Computed values

- α-quartz silica, interstitial platinum, charge -1, spin 1/2, about C1 symmetry, nucleus: O with 2 Si at 1.61 to 1.64 Å, 3.12 Å from the atom with the most spin: r²SCAN on HSE06 geometries (remark: this charge is never the stable one) electric quadrupole interaction constant eQV_zz/h of O-17 -5.27 MHz, atomic spin population (Voronoi partitioning) 0.040 electrons
- alpha-alumina (No. 167), aluminum vacancy next to a magnesium atom occupying an aluminum lattice site, charge -1, spin 1/2, about C1 symmetry, nucleus: O with 3 Al at 1.86 to 1.92 Å, with the most spin: r²SCAN on HSE06 geometries (remark: the ground state is unsure) electric quadrupole interaction constant eQV_zz/h of O-17 -11.4 MHz, atomic spin population (Voronoi partitioning) 0.701 electrons
- Si2N2O (Cmc21), O on N's site, charge 0, spin 1/2, about C1 symmetry, nucleus: O with 2 Si at 1.62 Å, 3.48 Å from the atom with the most spin: r²SCAN on HSE06 geometries (remark: this charge is never the stable one) electric quadrupole interaction constant eQV_zz/h of O-17 -5.22 MHz, atomic spin population (Voronoi partitioning) 0.036 electrons
- monoclinic HfO2 (P21/c), Sc on Hf's site, charge 0, spin 1/2, about C1 symmetry, nucleus: O with 3 Hf at 2.03 to 2.16 Å, 2.77 Å from the atom with the most spin: r²SCAN on HSE06 geometries (remark: a lower, rearranged state exists) electric quadrupole interaction constant eQV_zz/h of O-17 -1.31 MHz, atomic spin population (Voronoi partitioning) 0.068 electrons
- β-gallium oxide, interstitial hydrogen next to a magnesium atom occupying a gallium lattice site, charge +1, spin 1/2, on the Ga site with 6 O at a mean 2.00 Å, about C1 symmetry, nucleus: O with 2 Ga at 1.82 Å and 1 Mg at 1.97 Å, 2.83 Å from the atom with the most spin: r²SCAN on HSE06 geometries electric quadrupole interaction constant eQV_zz/h of O-17 5.02 MHz, atomic spin population (Voronoi partitioning) 0.058 electrons
- monoclinic zirconia (No. 14), titanium atom occupying a zirconium lattice site, charge +2, spin 1, about C1 symmetry, nucleus: O with 1 Ti at 2.17 Å, 2 Zr at 2.19 to 2.20 Å and 3 O at 2.38 to 2.48 Å, 2.47 Å from the atom with the most spin: r²SCAN on HSE06 geometries (remark: a lower, rearranged state exists) electric quadrupole interaction constant eQV_zz/h of O-17 -10.9 MHz, atomic spin population (Voronoi partitioning) 0.663 electrons
- rutile titanium dioxide (No. 136), oxygen vacancy next to an aluminum atom occupying a titanium lattice site, charge +2, spin 1/2, about C1 symmetry, nucleus: O with 2 Ti at 1.86 to 2.12 Å and 1 Al at 1.89 Å, 2.58 Å from the atom with the most spin: PBEsol on HSE06 geometries (remark: the sign means little, as η is near 1) electric quadrupole interaction constant eQV_zz/h of O-17 -1.58 MHz
- wurtzite zinc oxide, ruthenium atom occupying a zinc lattice site, charge +3, spin 1/2, about Cs symmetry, nucleus: O with 1 Ru at 1.84 Å and 3 Zn at 2.12 to 2.17 Å, 1.84 Å from the atom with the most spin, mean of 2 alike: r²SCAN on HSE06 geometries electric quadrupole interaction constant eQV_zz/h of O-17 6.16 MHz, atomic spin population (Voronoi partitioning) 0.018 electrons
- hexagonal lanthanum oxide (No. 164), interstitial hydrogen, charge 0, spin 1/2, about D3d symmetry, nucleus: O with 4 La at 2.35 to 2.44 Å and 1 H at 2.47 Å, 2.47 Å from the atom with the most spin, mean of 6 alike: r²SCAN on HSE06 geometries (remark: this charge is never the stable one) electric quadrupole interaction constant eQV_zz/h of O-17 -0.42 MHz, atomic spin population (Voronoi partitioning) 0.057 electrons
- IGZO (No. 10), nitrogen atom occupying an oxygen lattice site, Ga and Zn ordered in rows, charge 0, spin 1/2, on the O site with 2 Ga and 2 Zn at a mean 2.03 Å, about Cs symmetry, nucleus: O with 1 Zn at 2.00 Å and 3 In at 2.15 to 2.16 Å, 2.93 Å from the atom with the most spin: r²SCAN on HSE06 geometries electric quadrupole interaction constant eQV_zz/h of O-17 0.46 MHz, atomic spin population (Voronoi partitioning) 0.025 electrons
- bixbyite yttrium oxide, yttrium vacancy, charge +1, spin 1, on the Y site with 6 O at a mean 2.28 Å, about C1 symmetry, nucleus: O with 1 O at 1.32 Å and 2 Y at 2.58 to 2.62 Å, 3.84 Å from the atom with the most spin, mean of 2 alike: r²SCAN on HSE06 geometries (remark: the state is in doubt; the sign means little, as η is near 1) electric quadrupole interaction constant eQV_zz/h of O-17 14.7 MHz
- HZO (No. 7), oxygen vacancy next to a carbon atom occupying an oxygen lattice site, polar orthorhombic phase, Hf and Zr in alternate (001) planes, charge +3, spin 1/2, on the O site with 1 Hf and 2 Zr at a mean 2.11 Å and the O site with 2 Hf and 1 Zr at a mean 2.11 Å, about C1 symmetry, nucleus: O with 2 Hf at 2.08 to 2.22 Å and 2 Zr at 2.14 to 2.25 Å, 4.23 Å from the atom with the most spin: r²SCAN on HSE06 geometries electric quadrupole interaction constant eQV_zz/h of O-17 -1.39 MHz, atomic spin population (Voronoi partitioning) 0.021 electrons
- tetragonal strontium titanate, titanium–oxygen divacancy, charge -1, spin 1/2, on the O site with 4 Sr and 2 Ti at a mean 2.49 Å, about C1 symmetry, nucleus: O with 1 Ti at 2.00 Å and 4 Sr at 2.49 to 3.06 Å, with the most spin: r²SCAN on HSE06 geometries (remark: this charge is never the stable one; some of the distortion may be the host's own) electric quadrupole interaction constant eQV_zz/h of O-17 -12.2 MHz, atomic spin population (Voronoi partitioning) 0.710 electrons
- periclase (magnesium oxide), boron atom occupying a magnesium lattice site, charge 0, spin 1/2, about C3v symmetry, nucleus: O with 6 Mg at 2.09 to 2.12 Å, 2.99 Å from the atom with the most spin: r²SCAN on HSE06 geometries electric quadrupole interaction constant eQV_zz/h of O-17 0.49 MHz, atomic spin population (Voronoi partitioning) 0.002 electrons
- HfSiO4 (I41/amd), vacancy of O next to interstitial H, charge -2, spin 1/2, about C1 symmetry, nucleus: O with 1 Si at 1.62 Å and 2 Hf at 2.17 to 2.19 Å, 3.7 Å from the atom with the most spin: r²SCAN on HSE06 geometries electric quadrupole interaction constant eQV_zz/h of O-17 -2.71 MHz, atomic spin population (Voronoi partitioning) 0.043 electrons
- cubic indium oxide, nitrogen atom occupying an oxygen lattice site, charge +3, spin 1, about C1 symmetry, nucleus: O with 1 N at 1.26 Å and 1 In at 2.37 Å, 1.26 Å from the atom with the most spin: r²SCAN on HSE06 geometries electric quadrupole interaction constant eQV_zz/h of O-17 -7.47 MHz, atomic spin population (Voronoi partitioning) 0.572 electrons